At the r2SCAN ΔSCF level, a nearest-neighbor Se<sub>Si</sub>–Se<sub>Si</sub> pair in Si (silicon) (charge 0, atom: Se with 3 Si at 2.41 to 2.42 Å, part of the defect) (remark: such values missed their lab check, which had only other elements; one k-point can split like atoms by about 0.3 eV) shows an initial-state part of the Se 3d shift (relative to Se on Si's site at charge 0) of -0.65 eV.